First-principles data

## Al4AgCu3Ca2 (space group #115)
DFT-r2SCAN results
volume: 18.4 Å³ per atom

## Ir5Hf4Mg (space group #123)
DFT-r2SCAN results
volume: 17.0 Å³ per atom

## Ba3GaAlSn2 (space group Imm2)
DFT-r2SCAN results
volume: 35.6 Å³ per atom

## MnFeCo2Ir2Ga2 (space group P-4m2)
DFT-r2SCAN results
volume: 12.8 Å³ per atom